* interstitial H near the interface of SiO2 on the polar faces of 4H-SiC, 2.0 Å into the amorphous SiO2 from interface 2, the C face, (000-1), of 4H-SiC against SiO2, bonded to 1 O at charge +1, bonded to 1 C at charge -1: DFT (r2SCAN) (remark: one site in one model; shallow levels aren't counted; the H stays a proton, with its electrons on the stack's own atoms; its depth differs with its charge) stable charge state in the p-type limit (EF at the top of the 4H-SiC valence band) 1 e, defect charge state with the Fermi level at the conduction band edge of 4H-SiC -1 e